Computed values

r2SCAN on r2SCAN+rVV10 geometries run on clean rutile TiO2(110) surface, Cl atom (bonded to Ti of the surface) of reacted MoO2Cl2 (split into ClMoO2 (on O and Ti) and Cl (on Ti)), coverage 0.87 per nm² (remark: other products may be lower) finished: Bader atomic charge q(Cl) in the electronic ground state = -0.53 e, net Bader charge of the core-ionized chlorine atom, core-hole charge included = 0.10 e, gain in QTAIM electron population of the adsorbate due to the core hole (exaggerates the charge transfer) = 0.31
r2SCAN on r2SCAN+rVV10 geometries run on unfunctionalized (10-10) face of ZnO in the wurtzite structure, Cl atom (in Cl3Si; bonded to Si; one of 2 alike) of the adsorbed product of the step SiCl3* → SiCl2* + Cl* (earlier: Si2Cl6 dissociates at its bond to SiCl3; SiCl3 = trichlorosilyl), coverage 0.75 per nm² (remark: the product may have lower forms) finished: Bader atomic charge q(Cl) in the electronic ground state = -0.74 e, net Bader charge of the core-ionized chlorine atom, core-hole charge included = 0.01 e, gain in QTAIM electron population of the adsorbate due to the core hole (exaggerates the charge transfer) = 0.29
r2SCAN on r2SCAN+rVV10 geometries run on a-HfO2 with OH coverage of 6.7 nm⁻², Cl atom (in CH3Cl2Si; bonded to Si; one of 2 alike) of reacted SiMeCl3 (split into CH3Cl2Si (on O) and Cl (on Hf)), coverage 0.84 per nm² (remark: one small patch, and a learned potential made the glass; other products may be lower) finished: Bader atomic charge q(Cl) in the electronic ground state = -0.77 e, net Bader charge of the core-ionized chlorine atom, core-hole charge included = 0.03 e, gain in QTAIM electron population of the adsorbate due to the core hole (exaggerates the charge transfer) = 0.12, peak-to-peak variation of the initial-state chlorine 2p3/2 shift among like atoms = 0.07 eV
r2SCAN on r2SCAN+rVV10 geometries run on TaN(100) (cubic, clean, distorted), Cl atom (bonded to Ta, and to Ta of the surface; one of 4 alike) of intact adsorbed TaCl5, coverage 0.65 per nm² (remark: the thin slab distorts; the surface is metastable, as it has a lower form) finished: Bader atomic charge q(Cl) in the electronic ground state = -0.63 e, net Bader charge of the core-ionized chlorine atom, core-hole charge included = -0.03 e, gain in QTAIM electron population of the adsorbate due to the core hole (exaggerates the charge transfer) = 0.63, peak-to-peak variation of the initial-state chlorine 2p3/2 shift among like atoms = 0.30 eV
r2SCAN on r2SCAN+rVV10 geometries run on (111)-oriented CoSi2 with a bare surface ending in the atomic planes Si, Co, Si, Cl atom (in Cl2Sn; bonded to Sn, and to Si of the surface; one of 2 alike) of reacted SnCl4 (split into Cl2Sn (on Co and Si) and 2 × Cl (on Co and Si)), coverage 0.91 per nm² (remark: other products may be lower) finished: Bader atomic charge q(Cl) in the electronic ground state = -0.72 e, net Bader charge of the core-ionized chlorine atom, core-hole charge included = -0.09 e, gain in QTAIM electron population of the adsorbate due to the core hole (exaggerates the charge transfer) = 0.51
r2SCAN on r2SCAN+rVV10 geometries run on AlN(10-10) surface with every topmost Al capped by one NH2 and every topmost N by one H, Cl atom (bonded to Mo; Cl-Mo 2.31 Å) of intact adsorbed MoO2Cl2, coverage 1.08 per nm² finished: Bader atomic charge q(Cl) in the electronic ground state = -0.53 e, net Bader charge of the core-ionized chlorine atom, core-hole charge included = 0.11 e, gain in QTAIM electron population of the adsorbate due to the core hole (exaggerates the charge transfer) = 0.22
DFT (r2SCAN) run on Ta2C (ditantalum carbide) (P-3m1), bound Cl–vacancy pair, with the vacancy on the C site,, Cl next to 6 Ta finished: Bader charge on Cl = -1.17 e, Bader atomic volume of chlorine = 14.2 Å^3
r2SCAN on r2SCAN+rVV10 geometries run on a-Al2O3 with OH coverage of 7.2 nm⁻², Cl atom (in Cl5Si2; bonded to Si; one of 5 alike) of the adsorbed product of the step O-H* + Si2Cl6 → O-Si(SiCl3)Cl2* + HCl (SiCl3 = trichlorosilyl), coverage 0.90 per nm² (remark: one small patch, and a learned potential made the glass; the surface is metastable, as it has a lower form; the product may have lower forms) finished: Bader atomic charge q(Cl) in the electronic ground state = -0.74 e, net Bader charge of the core-ionized chlorine atom, core-hole charge included = 0.03 e, gain in QTAIM electron population of the adsorbate due to the core hole (exaggerates the charge transfer) = 0.09, peak-to-peak variation of the initial-state chlorine 2p3/2 shift among like atoms = 0.31 eV
r2SCAN on r2SCAN+rVV10 geometries run on (2×1)-reconstructed Si0.5Ge0.5(100) with each dimer atom capped by a single Cl, surface Cl atom (bonded to Al of the adsorbate; 2.4 Å above the adsorbate-free surface's top heavy atom) beside reacted AlMe2(OiPr) (split into C4H10AlClO (with Cl from the slab, with no bond to the surface) and CH3 (on Ge)), coverage 0.82 per nm² (remark: one random arrangement of the alloy; other products may be lower) finished: Bader atomic charge q(Cl) in the electronic ground state = -0.82 e, net Bader charge of the core-ionized chlorine atom, core-hole charge included = 0.01 e
r2SCAN on r2SCAN+rVV10 geometries run on clean NiAl(110) slab, Cl atom (bonded to Nb) of intact adsorbed NbCl5, coverage 1.08 per nm² finished: Bader atomic charge q(Cl) in the electronic ground state = -0.52 e
r2SCAN on r2SCAN+rVV10 geometries run on clean GaN(10-10) slab, Cl atom (bonded to Ti, and to Ga of the surface; one of 4 alike) of intact adsorbed TiCl4, coverage 1.01 per nm² (remark: partly dissociated, with a bond stretched by over 18%) finished: Bader atomic charge q(Cl) in the electronic ground state = -0.62 e, net Bader charge of the core-ionized chlorine atom, core-hole charge included = 0.03 e, gain in QTAIM electron population of the adsorbate due to the core hole (exaggerates the charge transfer) = 0.30, peak-to-peak variation of the initial-state chlorine 2p3/2 shift among like atoms = 0.21 eV
r2SCAN on r2SCAN+rVV10 geometries run on bare C54-TiSi2(001), Cl atom (bonded to Ti of the surface) of reacted SiMeCl3 (split into CH3Cl2Si (on Si and Ti) and Cl (on Ti)), coverage 0.64 per nm² (remark: the thin slab distorts; the surface is metastable, as it has a lower form; other products may be lower) finished: Bader atomic charge q(Cl) in the electronic ground state = -0.67 e, net Bader charge of the core-ionized chlorine atom, core-hole charge included = -0.04 e, gain in QTAIM electron population of the adsorbate due to the core hole (exaggerates the charge transfer) = 0.45